Simulation summary

With LAK on r²SCAN geometries, we obtain for a Zn atom (with a share of the trapped electrons; neighbours O at 1.91, 2.04 and 2.12 Å; nearest metal In at 2.48 Å; 2.24 Å from the defect) at interstitial H (charge -1; as a hydroxyl; nearest metals Zn at 2.2 Å, Zn at 2.4 Å, In at 2.8 Å, Ga at 2.9 Å and Zn at 3.1 Å) in amorphous InGaZnO4 (remark: such values missed their lab check; a learned potential made the glass; metals trap two of the electrons, and in HSE06 such forms are almost never as stable as charge +1; includes a lasting rearrangement of the glass; the sign means little, as η is near 1) a quadrupole coupling C_Q of ⁶⁷Zn of -23.6 MHz and a field-gradient asymmetry η of 1.
Calculations on a Zn atom (bonded to 4 O at 1.92 to 2.12 Å) in a-InZnO (In:Zn = 1:1) (defect-free, quenched sample 4) with LAK on r²SCAN geometries (remark: such values missed their lab check; a learned potential made the glass) yield a quadrupole coupling C_Q of ⁶⁷Zn of 23.6 MHz.
With DFT (r2SCAN), we obtain for a Zn atom (bonded to 4 O at 1.90 to 2.04 Å) (the lower in coupling of 2 such) in amorphous In-Ga-Zn-O (In:Ga:Zn = 5:1:6) (defect-free, quenched sample 4) (remark: such values missed their lab check; a learned potential made the glass) a quadrupole coupling C_Q of ⁶⁷Zn of -20.9 MHz and a field-gradient asymmetry η of 0.45.
Calculations on a Zn atom (bonded to 3 O at 1.88 to 1.99 Å) in a-InZnO (In:Zn = 1:3) (defect-free, quenched sample 4) with DFT (r2SCAN) (remark: such values missed their lab check; a learned potential made the glass) yield a quadrupole coupling C_Q of ⁶⁷Zn of 48.0 MHz and a field-gradient asymmetry η of 0.46.